Within revPBE, ordered Sn₀.₅Si₂Ge₀.₅C₂ (Cm, #8) (remark: doubtful: it includes the strain energy of another functional's geometry) is found to have a formation enthalpy of 0.3 eV atom⁻¹.